strontium thulium tantalum oxide (Sr2TmTaO6) in P21/c, no. 14, (10-1) face | the study of adsorption in HSE06+D4 (starting from r2SCAN's structures) | adsorption energy of OH by HSE06+D4 0.69 eV